compound	space group	method	result
La3Ir8In	R3m	r2SCAN	average interband ε₂ between 800 and 2500 nm 55
CoPdRh2O6	Cmmm	r2SCAN+U	absorption cross section per particle volume (C_abs/V) for a small sphere immersed in water, 400 to 700 nm 8.4 μm²/μm³; absorption cross section per particle volume (C_abs/V) for a small sphere immersed in water, 700 to 1350 nm 9.0 μm²/μm³
Ti5Sb3S	P63/mcm	r2SCAN	real part of the dielectric function at 633 nm 0.46; absorptive part ε2 of the complex permittivity for 633 nm light 18
Ag2Bi2O2SeS	P4mm	r2SCAN shifted to the HSE06 gap	static index of refraction (electronic only) 3.08; high-frequency dielectric constant 9.46; n(589 nm) 3.56; long-wavelength birefringence 0.112; birefringence (λ = 589 nm) 0.163; direct-transition absorption onset at α = 1 × 10⁴ cm⁻¹ 1.56 eV
W6Ni6C	Fd-3m	r2SCAN	g(EF) 0.83 per eV per atom
La3Cu2Au3	Cmcm	r2SCAN	interband imaginary permittivity ε″ at 3 eV 8.9; interband imaginary permittivity ε″ at 5 eV 6.4
YMnRh2	Fm-3m	r2SCAN + SOC	total spin magnetisation (μ₀M_spin) 0.79 T
Ca2Pd3Ga9	C2/c	r2SCAN	shortest Pd–Ga distance 2.58 angstrom; shortest Ca–Ga distance 3.02 angstrom